DFT results

Compound & Space group & Case & Theory & Density of electronic states g(E) within roughly 0.2 eV on either side of the Fermi level [states/eV per atom] & ⟨vF⟩ [10⁵ m/s] \\
\hline
Ge3C & P3m1 & lattice fixed to that of Si3C & r2SCAN+rVV10 & 0.196 & 5.538 \\